Simulation summary

bare W(110), reaction Mo(CO)6 → Mo(CO)5* + CO* at a full inhibitor layer of benzotriazole (bound by benzotriazole → C6H5N3*; 2.0 per nm²), 1.48 nm² cell, gas at 10 Pa | transition-state theory on r2SCAN+rVV10 (remark: not checked against measurements; from a constrained structure, not a true saddle; with estimated vibrations) | log10 of the reverse rate constant in s⁻¹ (250 °C) 5.5 | log10 of the forward rate per site in s⁻¹, ignoring the reverse reaction (250 °C) 4.2
Al3Sc (Pm-3m), I trapped at a vacancy of Sc, I next to 3 Sc and 9 Al, one Al atom moved from its own site to a site of Sc, including the vacancy's formation, I taken from I2 gas, removed Sc referred to the pure element | r²SCAN (remark: not checked against measurements) | solution energy (without zero-point energy) 5.59 eV | solution energy (with zero-point energy) 5.60 eV
gaseous SnMe3(SiCl3)⁻, doublet, anion of: trimethyl(trichlorosilyl)tin | ωB97X-D3(BJ) | largest C-Sn-Si angle 122 degrees
Sc-doped wurtzite GaN with Sc on 50% of cation sites, (0001) film, equibiaxial strain -1%, one SQS realization, cell contents Ga$_{24}$Sc$_{24}$N$_{48}$ | PBEsol (remark: not checked against measurements) | electromechanical coupling kt² 18.2 %
gas-phase dissociative electron attachment e⁻ + Ru(allyl)I(CO)2 → RuI(CO)2⁻ + allyl | PBE0-D3(BJ)//ωB97X-D3(BJ) (remark: not checked against measurements) | thermochemical threshold energy at 0 K -0.29 eV
reaction RhCl(CO)$_{2}$* + O* → RhCl(CO)* + CO$_{2}$* on the Rh(211) surface | RPBE//rev-vdW-DF2 (remark: this method puts whole depositions too far uphill) | reaction energy (each species adsorbed separately) 0.44 eV
slab model of the orthorhombic Pbcn HfO$_{2}$ (100) surface (free-standing, 6 cation layers), indices in the a, b, c = 4.9, 5.7, 5.2 Å setting, adsorbate-free | one-shot HSE06 on r2SCAN+rVV10 orbitals and geometries (remark: this method missed its lab check; the k-mesh can miss a band edge) | ionisation energy (from the bulk band edge, mean of both faces) 8.87 eV
amorphous indium-zinc oxide (2:1 In:Zn), O atom (bonded to 1 In and 2 Zn at 1.94 to 2.10 Å), non-defective cell, melt-quench realization 1 | HSE06 on r2SCAN geometries (remark: such values missed their lab check; a learned potential made the glass) | quadrupole coupling C_Q of ¹⁷O 4.50 MHz
layered hexagonal phase of AlN containing magnesium at 16.7% and titanium at 16.7% of the cation sites, constrained to stay flat, relaxed lattice parameters and positions (zero stress), one Al$_{32}$Mg$_{8}$Ti$_{8}$N$_{48}$ SQS, no configurational averaging | HSE06 on r2SCAN+rVV10 geometries (remark: not checked against measurements) | energy relative to the wurtzite phase 77.3 meV per formula unit
amorphous In-Ga-Zn oxide (In:Ga:Zn = 4:2:3), In atom (neighbours O at 2.10, 2.11, 2.16, 2.16 and 2.20 Å; nearest metal In at 3.02 Å; 2.45 Å from the defect) at an O vacancy (charge +1; the missing O was bonded to 3 In and 1 Zn; nearest metals Zn at 2.0 Å, In at 2.1 Å, In at 2.5 Å, In at 3.0 Å and Zn at 3.6 Å) | HSE06 on r2SCAN geometries (remark: not checked against measurements; a learned potential made the glass; it may ionize in a larger cell; this method's Ga and In couplings were 30 to 70% too small in two measured radicals; the isotropic part lacks core polarization; this form is never the stable one in HSE06) | isotropic ¹¹⁵In hyperfine coupling 234 MHz | principal ¹¹⁵In hyperfine value (smallest in size) 225 MHz | principal ¹¹⁵In hyperfine value (middle in size) 225 MHz | principal ¹¹⁵In hyperfine value (largest in size) 251 MHz
Zn and Zr co-doped wurtzite AlN (4.17% and 4.17% of cation sites, respectively), zero pressure, one Al$_{44}$Zn$_{2}$Zr$_{2}$N$_{48}$ SQS, single-domain state | r2SCAN+rVV10 (remark: not checked against measurements) | piezoelectric constant e33 1.65 C/m² | piezoelectric constant e31 -0.62 C/m² | piezoelectric constant e15 -0.33 C/m² | piezoelectric constant e31,f of a clamped film -1.15 C/m²
cubic La2O3 (Ia-3), Si on La's site, on the 24d site with 6 O neighbours at a mean 2.45 Å | HSE06 (remark: this charge state isn't settled) | distance from the Si atom to its nearest neighbour, O (charge +1) 1.67 Å | displacement of the Si atom from the lattice site (charge +1) 0.38 Å | distance from the Si atom to its nearest neighbour, O (charge -1) 1.75 Å | displacement of the Si atom from the lattice site (charge -1) 0.75 Å
Hf$_{0.5}$Zr$_{0.5}$O$_{2}$:Tb (Pca2₁, 12.5% cation-site substitution, 3.12% of O sites vacant for charge balance), fully relaxed (zero stress), one Hf$_{14}$Zr$_{14}$Tb$_{4}$O$_{62}$ SQS realization, single ferroelectric domain, Voigt axes 1 ∥ long lattice vector and 3 ∥ P counted from fluorite | r2SCAN+rVV10 (remark: not checked against measurements; functionals disagree widely) | piezoelectric constant e33 -0.80 C/m²
orthorhombic germanium(II) selenide, H$_{\mathrm{i}}$ | DD-RSH-CAM (remark: this method missed its lab check) | transition level above valence band (+1/-1) 0.89 eV | transition level below conduction band (+1/-1) 0.40 eV
gas-phase dissociation Ir(EtCp) → Ir + EtCp | CCSD(T)//ωB97X-D3(BJ) (remark: not checked against measurements; some of this molecule's thresholds have a large triples correction; includes a large, rough spin-orbit shift) | bond dissociation energy at 0 K 3.10 eV
the gas-phase dissociation La(tBu)Cl2 → LaCl2 + tBu | PBE0-D3(BJ)//ωB97X-D3(BJ) (remark: not checked against measurements) | bond dissociation energy at 0 K 2.39 eV
amorphous In-Ga-Zn-O (In:Ga:Zn = 2:2:1), Ga atom (neighbours O at 1.90, 1.91, 1.95 and 1.97 Å; H at 1.67 Å; nearest metal Zn at 2.88 Å; 1.67 Å from the defect) at interstitial H (charge -1; as H on metal; nearest metals Ga at 1.7 Å, Zn at 1.7 Å, In at 3.0 Å, Ga at 3.0 Å and In at 3.2 Å) | LAK on r2SCAN geometries (remark: such values missed their lab check; a learned potential made the glass; usually not the lowest form at this charge; includes a lasting rearrangement of the glass; the sign means little, as η is near 1) | quadrupole coupling C_Q of ⁷¹Ga -14.0 MHz | field-gradient asymmetry η 0.98
HCl attack on a Ge(OH)$_{2}$F-OGe(OH)$_{3}$ cluster representing GeO$_{2}$ with Ge–O bond rupture in aqueous medium, associative mechanism, 3 additional explicit waters, preformed etchant complex at 1 mol/L | ωB97M-V/SMD//B3LYP-D4 (remark: this method missed its lab check) | Gibbs energy barrier at 25 °C (largest rise from the reactants or any minimum reached first) 25.6 kJ/mol | log10 of the Eyring rate per bond in s⁻¹ (25 °C, 1 mol/L of preassociated etchant) 8.3
4H-SiC (P63mc), B on C's site next to O on C's site, 4H polytype, charge 0, spin 1/2, on the hexagonal site of C and the quasi-cubic site of C, about Cs symmetry, nucleus: Si with 4 C at 1.86 to 1.90 Å, 3.09 Å from the atom with the most spin, mean of 2 alike | PBEsol on HSE06 geometries | net spin on the atom (in its Voronoi cell) 0.012 electrons
amorphous InGaZnO4 with 6.9 OH per nm², surface O atom (bonded to H and In, and to Al of the adsorbate; donating an H bond to O; 0.1 Å above the adsorbate-free surface's top heavy atom) beside the adsorbed product of the step O-AlCl2* + H2O → O-AlCl(OH)* + HCl (earlier: AlCl3 monomer binds at O-H and loses Cl as HCl), coverage 0.86 per nm² | r2SCAN+rVV10 (remark: one small patch, and a learned potential made the glass; the surface is metastable, as it has a lower form; the product may have lower forms) | bond length O-H 0.99 Å | bond length O-In 2.16 Å | bond length O-Al (to the adsorbate) 1.80 Å | hydrogen-bond length from H to its acceptor (donated to O) 1.77 Å
GaSe-like GaTe monolayer supported by a monolayer of polar α-phase In$_{2}$Se$_{3}$, 1×1 on 1×1 cells, the polar layer strained to fit, as the polar layer's dipole switches from away from GaSe-type GaTe to toward it | r2SCAN+rVV10 (remark: not checked against measurements) | change in energy 1.42 meV/Å² | change in the electrostatic potential step (vacuum above minus below) 2.429 V | change in the conduction band offset (GaSe-type GaTe's edge minus the polar layer's) -1.204 eV | change in the mean electrostatic potential at GaSe-type GaTe's atoms relative to the polar layer's 1.126 V
decomposition of surface-bound SiH$_{2}$OC(CH$_{3}$)(CHC(CH$_{3}$)(O)) to adsorbed acetylacetonate and adsorbed SiH$_{2}$ on ruthenium (0001), acac: acetylacetonate | RPBE//rev-vdW-DF2 (remark: not checked against measurements) | reaction energy (each species adsorbed separately) -0.10 eV
In$_{2}$O$_{3}$ (amorphous), O atom (bonded to 4 In at 2.09 to 2.36 Å), non-defective cell, melt-quench realization 1 | LAK on r2SCAN geometries (remark: such values missed their lab check; a learned potential made the glass) | quadrupole coupling C_Q of ¹⁷O -1.95 MHz
the gas-phase dissociation Zr(MeCp)Me(OMe) → Zr(MeCp)(OMe) + CH3 | r2SCAN-D4//ωB97X-D3(BJ) (remark: not checked against measurements) | bond dissociation energy at 0 K 2.78 eV